{"compound": "w-AlN", "system": "germanium replacing aluminum paired with magnesium replacing aluminum (Ge(Al)–Mg(Al)), spin-1/2 center with charge -1 and roughly C1 symmetry", "method": "DD-PBE0 on HSE06 geometries", "remark": "this charge is never the stable one", "N↑ − N↓ summed over all Al atoms [electrons]": 0.18, "N↑ − N↓ summed over all Ge atoms [electrons]": 0.28, "N↑ − N↓ summed over all Mg atoms [electrons]": 0.00, "N↑ − N↓ summed over all N atoms [electrons]": 0.54}
{"compound": "aqueous-phase reaction of H2O with SiF₃-SiH₂OH (Si cluster model) that breaks the Si-Si bond", "system": "3 additional explicit water molecules, pure water, associative pathway, not the lowest one found", "method": "ωB97M-V/SMD//B3LYP-D4", "remark": "this method missed its lab check", "largest free energy barrier at 25 °C measured from the reactants or any preceding minimum [kJ/mol]": 86.2}
{"compound": "reaction Ti(N(CH3)2)2Cl2* → Ti(N(CH3)2)Cl2* + N(CH3)2* on Si-terminated C54-TiSi2(111) precovered with 8.8 Cl per nm²", "system": "A = 1.36 nm²", "method": "rev-vdW-DF2", "remark": "this method missed its lab check on clean surfaces' barriers; the surface itself rearranges; counts from the reactant's rearranged layer; the top may be too high, as its layer is in a higher form than the reactant's; the search may have missed a lower arrangement of the layer; may include a further rebuilding of the surface; DFT didn't follow the whole path; it binds differently on the clean surface", "transition-state destabilization relative to the clean surface, both energies referenced to the gas (positive = less stable) [eV]": 4.59}
{"compound": "reaction SiCl(CH₃)₂(N(CH₃)₂)(g) + HCl(g) → SiCl₂(CH₃)(N(CH₃)₂)(g) + CH₄(g)", "method": "transition-state theory with Eckart tunneling on ωB97M-V//ωB97X-D3(BJ)", "remark": "this method missed its lab check on rates", "log₁₀ reaction probability per collision (100 °C, high-pressure limit)": -26.0, "log₁₀ reaction probability per collision (200 °C, high-pressure limit)": -21.4, "log₁₀ reaction probability per collision (300 °C, high-pressure limit)": -18.4, "log₁₀ reaction probability per collision (400 °C, high-pressure limit)": -16.3}